Pd₂PtZr (001) (space group Cmcm); r²SCAN; surface energy 1.8 J m-2
InSbO4 (space group P21/c), (10-1) surface; r²SCAN; surface energy 1.3 J m-2
Ir₂MgS₄ (111) (space group Fd3̄m); r²SCAN; surface energy 1.3 J m-2
MgP2O6 (space group C2/c), (001) surface; r²SCAN; surface energy 1.0 J m-2